First-principles data

TaMoSe4 (space group P-6m2) (+2% uniaxial strain along [11-20]) was studied in PBE+D3(BJ), where its length of lattice vector a equals 3.356 Å, its c lattice constant equals 12.63 Å, its density equals 7.895 g/cc, its nearest-neighbor distance averaged over all atoms equals 2.556 Å, its minimum first-shell coordination distance d_min of Ta equals 2.575 Å and its longest Ta–X distance (X = first-shell neighbor) equals 2.591 Å.
moschelite (dimercury diiodide) (at 2 GPa) was studied in GLLB-SC, where its m_h* (harmonic average over directions) equals 0.419 m_0.
Al3Te2S (space group I4/mmm) (at 3 GPa) was studied in DFT-LDA, where its D(E) averaged from about 0.2 eV below to about 0.2 eV above E_F equals 0.393 states/eV per atom.
Mg5In (space group P-62m) was studied in GGA-PBE, where its length of lattice vector a equals 5.556 Å, its c lattice constant equals 5.153 Å, its density equals 2.848 g/cc, its nearest-neighbor distance averaged over all atoms equals 3.173 Å, its minimum first-shell coordination distance d_min of In equals 3.174 Å and its longest In–X distance (X = first-shell neighbor) equals 3.208 Å.
Within PW91, L12 Pt3Sn (space group Pm-3m) (-2.25% biaxial strain in the (110) plane) is found to have a D(E) averaged from about 0.2 eV below to about 0.2 eV above E_F of 0.308 states/eV per atom, a ⟨v_F⟩ of 3.032 10⁵ m/s, an energy relative to the unstrained structure of 12.85 meV atom⁻¹ and a mean in-plane normal stress in the tension-positive convention of -5.200 GPa.
scandium orthotantalate (ScTaO4) (space group P-4m2) was studied in GGA-PBE (remark: without LO-TO splitting), where its maximum zone-center phonon frequency (no LO-TO splitting) equals 670 cm^-1.
Ge3C (space group P3m1) was studied in GGA-PBEsol (remark: without LO-TO splitting), where its maximum zone-center phonon frequency (no LO-TO splitting) equals 600 cm^-1.
Au (space group Fm-3m) was studied in GGA-PBE, where its D(E) averaged from about 0.2 eV below to about 0.2 eV above E_F equals 0.293 states/eV per atom and its ⟨v_F⟩ equals 13.24 10⁵ m/s.
Within PBE+D3(BJ), TiMoS2Se2 (space group Pm) is found to have an average volume per atom of 18.6 Å³ per atom.
lithium indate (LiInO2) (space group I4_1/amd) (-1.5% biaxial strain in the (001) plane) was studied in PBEsol+D3(BJ), where its average volume per atom equals 10.6 Å³ per atom.
Within SCAN, GaBSb2 (space group R3m) is found to have a D(E) averaged from about 0.2 eV below to about 0.2 eV above E_F of 0.047 states/eV per atom.
In experiments on TiO2 (Pbca), the band gap is 3.1 eV (brookite). Within HSE03, brookite titanium(IV) oxide is found to have a calculated band-gap energy of 3.51 eV.
SrLiSn (space group P6_3/mmc) (+1.5% biaxial strain in the (0001) plane, other dimensions held) was studied in DFT-LDA, where its energy relative to the unstrained structure equals 3.676 meV atom⁻¹ and its mean in-plane normal stress in the tension-positive convention equals 1.468 GPa.
Within optB88-vdW, ReSSe (space group P6_3mc) is found to have an enthalpy of formation of -0.26 eV atom⁻¹.
Zr2TiO6 (space group P-3m1) (at 12 GPa) was studied in PET-MAD-S 1.6+D3(BJ) (machine-learned potential), where its average volume per atom equals 9.9 Å³ per atom.
TaNbO5 (space group Pm) was studied in r²SCAN (remark: doubtful: it includes the strain energy of another functional's geometry), where its enthalpy of formation equals -3.01 eV atom⁻¹.